Computed values

crystal	symmetry	functional	theoretical energy gap [eV]
Li3Ni3FeO8	P-1	HSE06	1.70